DFT results

compound	symmetry	method	energy of formation [eV per atom]
HfAg3TlS4	No. 215	r2SCAN+rVV10	-0.66
Rb4Sb2S5	No. 8	r2SCAN+rVV10	-1.03